compound & case & theory & remark & result \\
\hline
clean Ir(111) surface & C atom (bonded to 3 H and Al) of intact adsorbed AlMe2Cl, coverage 0.98 × 10¹⁴ cm⁻² & r2SCAN ΔSCF on r2SCAN+rVV10 geometries & its lab check passed, but had no case like this; partly dissociated, with a bond stretched by over 18% & EB(C 1s) (EF = 0, calibrated to one experimental line) 282.84 eV \\
amorphous HfO2 surface with an OH density of 6.7 nm⁻² & reaction O-H* + HfCl4 → O-HfCl3* + HCl at a full inhibitor layer of iodoethane (bound by EtI → C2H5* + I*; 1.7 per nm²), A = 1.19 nm², P = 10 Pa & transition-state theory on r2SCAN+rVV10 & not checked against measurements; one patch of a glass that a learned potential made; with estimated vibrations & Ea(from adsorbed state, 250 °C) in the Arrhenius rate law 1.19 eV; log10 A (s⁻¹), reaction from the adsorbed state, 250 °C 13.1; log10 k_fwd (k_fwd in s⁻¹, adsorbed reactant) at 250 °C 1.6; lg(k_rev/s⁻¹), T = 250 °C 9.7; decadic logarithm of the reaction probability per incident molecule at 250 °C -0.3 \\